First-principles data

Fe$_{2}$PdPt (P4/mmm, No. 123), +1.6% isotropic strain within the (001) plane | BLYP+SOC | electronic density of states near the Fermi level (within about 0.2 eV) 0.767 states/eV per atom | highest spin magnetic moment among all atomic sites 2.900 μ_B | largest single-atom μ$_{orb}$ (magnitude) 0.102 μ_B
HfCd (P4/nmm) | optPBE-vdW | electronic density of states near the Fermi level (within about 0.2 eV) 0.584 states/eV per atom
Au$_{2}$RhY (I4/mmm, No. 139) | DFT-r2SCAN | electronic density of states near the Fermi level (within about 0.2 eV) 0.292 states/eV per atom | mean carrier speed at the Fermi energy 5.215 10⁵ m/s | ħω_p (directional average) 3.679 eV | in-plane Drude plasma frequency 3.346 eV | free-carrier plasma energy in the c direction 4.268 eV | product of resistivity and electron mean free path, averaged over directions 22.22 10⁻¹⁶ Ω m²
rocksalt HfN (Fm-3m, No. 225), [001]–[110] shear strain: +3.6% | DFT-r2SCAN | electronic density of states near the Fermi level (within about 0.2 eV) 0.291 states/eV per atom | mean carrier speed at the Fermi energy 11.13 10⁵ m/s | energy relative to the unstrained structure 6.191 meV atom⁻¹ | shear stress σ$_{s}$ 4.632 GPa
PtRh$_{2}$V (Ama2, No. 40) | WC | electronic density of states near the Fermi level (within about 0.2 eV) 0.765 states/eV per atom
3R-NbSe$_{2}$ | DFT (LDA) | electronic density of states near the Fermi level (within about 0.2 eV) 0.941 states/eV per atom | mean carrier speed at the Fermi energy 2.441 10⁵ m/s
MoCu (Amm2) | DFT-PBEsol | electronic density of states near the Fermi level (within about 0.2 eV) 0.628 states/eV per atom
AsAuCa (P-6m2, No. 187), uniaxial strain ∥ [1-100]: +4.5% | DFT-r2SCAN | electronic density of states near the Fermi level (within about 0.2 eV) 0.216 states/eV per atom | mean carrier speed at the Fermi energy 4.388 10⁵ m/s | energy relative to the unstrained structure 11.36 meV atom⁻¹ | uniaxial stress (tension positive) 3.458 GPa
N$_{4}$Nb$_{2}$TiZr (Pmmm, No. 47) | AM05 | electronic density of states near the Fermi level (within about 0.2 eV) 0.458 states/eV per atom
BaSnZnSb2 (Cmc21) | DFT-PBEsol | electronic density of states near the Fermi level (within about 0.2 eV) 0.152 states/eV per atom
B$_{4}$MoSi (Immm, No. 71) | DFT-PBEsol | electronic density of states near the Fermi level (within about 0.2 eV) 0.254 states/eV per atom | VRH shear modulus G 203.8 GPa | Hill-averaged Young's modulus 478.8 GPa | ħω_p (directional average) 6.148 eV | product of resistivity and electron mean free path, averaged over directions 9.896 10⁻¹⁶ Ω m² | Poisson's ratio ν$_{H}$ in the Hill approximation 0.175
AsPt$_{5}$Si (P4/mmm, No. 123), lattice parameters set to Ni$_{5}$SiAs values | DFT (LDA) | electronic density of states near the Fermi level (within about 0.2 eV) 0.344 states/eV per atom
Cu$_{7}$Ge (Fm-3m, No. 225), [110]–[001] shear strain: +1.5% | WC | electronic density of states near the Fermi level (within about 0.2 eV) 0.276 states/eV per atom
TaRu5Si4 (P4/mmm), +1.5% biaxial strain in the (110) plane | WC | electronic density of states near the Fermi level (within about 0.2 eV) 0.400 states/eV per atom
B2 CoSi, -2.25% isotropic strain within the (001) plane | WC | electronic density of states near the Fermi level (within about 0.2 eV) 0.671 states/eV per atom | mean carrier speed at the Fermi energy 3.357 10⁵ m/s | spin polarization near E$_{F}$ -34.75 % | highest spin magnetic moment among all atomic sites 0.465 μ_B
AuHf$_{2}$Ni (P4mm, No. 99) | DFT (LDA) | electronic density of states near the Fermi level (within about 0.2 eV) 0.611 states/eV per atom | mean carrier speed at the Fermi energy 3.914 10⁵ m/s
L10 FeNi, [001]–[100] shear strain: +3.6% | DFT-r2SCAN | electronic density of states near the Fermi level (within about 0.2 eV) 0.627 states/eV per atom | mean carrier speed at the Fermi energy 4.890 10⁵ m/s | spin polarization near E$_{F}$ -53.09 % | highest spin magnetic moment among all atomic sites 2.965 μ_B | energy relative to the unstrained structure 5.219 meV atom⁻¹ | shear stress σ$_{s}$ 4.254 GPa [measured: unstrained Fe0.5Ni0.5 (alloy, Fm-3m): ordered moment 2.54 μB (single crystal, for Fe, 300 K, disordered, neutron scattering)]
CoIn$_{2}$Y (Cmcm, No. 63) | DFT-r2SCAN | electronic density of states near the Fermi level (within about 0.2 eV) 0.767 states/eV per atom
ScZn2 (P6/mmm), -2% biaxial strain in the (0001) plane | DFT-PBEsol | electronic density of states near the Fermi level (within about 0.2 eV) 0.670 states/eV per atom | mean carrier speed at the Fermi energy 4.736 10⁵ m/s | energy relative to the unstrained structure 9.442 meV atom⁻¹ | half-trace of the in-plane stress tensor (compression negative) -4.496 GPa
Au$_{2}$InPd (F-43m, No. 216) | LDA (VWN) | electronic density of states near the Fermi level (within about 0.2 eV) 0.332 states/eV per atom | mean carrier speed at the Fermi energy 11.39 10⁵ m/s
SSb$_{2}$Y$_{3}$ (P-3m1, No. 164) | r2SCAN+SOC | electronic density of states near the Fermi level (within about 0.2 eV) 0.278 states/eV per atom
Mn$_{3}$Pb (Pm-3m, No. 221) | r2SCAN+rVV10 (remark: not the ground state) | electronic density of states near the Fermi level (within about 0.2 eV) 1.135 states/eV per atom | mean carrier speed at the Fermi energy 3.151 10⁵ m/s | spin polarization near E$_{F}$ -69.03 % | highest spin magnetic moment among all atomic sites 4.031 μ_B
CsCl-type AlRu, [001]–[110] shear strain: +4.5% | DFT-r2SCAN | electronic density of states near the Fermi level (within about 0.2 eV) 0.755 states/eV per atom | mean carrier speed at the Fermi energy 5.770 10⁵ m/s | energy relative to the unstrained structure 11.33 meV atom⁻¹ | shear stress σ$_{s}$ 6.120 GPa
Nb6ReAl (Pm-3) | WC | electronic density of states near the Fermi level (within about 0.2 eV) 0.683 states/eV per atom
TaNbN2 (Pmc21) | DFT-HSE06 | electronic density of states near the Fermi level (within about 0.2 eV) 0.191 states/eV per atom
Cu$_{2}$Nb (Immm, No. 71) | DFT-r2SCAN | electronic density of states near the Fermi level (within about 0.2 eV) 0.480 states/eV per atom | mean carrier speed at the Fermi energy 4.089 10⁵ m/s | ħω_p (directional average) 5.167 eV | product of resistivity and electron mean free path, averaged over directions 12.44 10⁻¹⁶ Ω m²
Co$_{3}$Ni (Pm-3m, No. 221), 1.5 GPa | r2SCAN+SOC | electronic density of states near the Fermi level (within about 0.2 eV) 0.773 states/eV per atom | highest spin magnetic moment among all atomic sites 1.926 μ_B | largest single-atom μ$_{orb}$ (magnitude) 0.071 μ_B
CuGa$_{2}$Pd (Fm-3m, No. 225) | DFT-PBEsol | electronic density of states near the Fermi level (within about 0.2 eV) 0.224 states/eV per atom | mean carrier speed at the Fermi energy 11.29 10⁵ m/s | C$_{11}$ 139.1 GPa | C$_{12}$ 139.0 GPa | C$_{44}$ 41.56 GPa | ħω_p (directional average) 7.507 eV
NbTiV$_{4}$ (F-43m, No. 216) | DFT-HSE06 | electronic density of states near the Fermi level (within about 0.2 eV) 1.648 states/eV per atom
Pt2SiGe3 (P3m1) | optB88-vdW | electronic density of states near the Fermi level (within about 0.2 eV) 0.418 states/eV per atom
Pd7Cd (Fm-3m), +2.4% uniaxial strain along [110], other dimensions held | r2SCAN+D3(BJ) | electronic density of states near the Fermi level (within about 0.2 eV) 1.353 states/eV per atom | energy relative to the unstrained structure 6.623 meV atom⁻¹ | uniaxial stress (tension positive) 5.536 GPa
CuNi$_{2}$Ta (I4/mmm, No. 139) | r2SCAN-L | electronic density of states near the Fermi level (within about 0.2 eV) 0.856 states/eV per atom | mean carrier speed at the Fermi energy 1.671 10⁵ m/s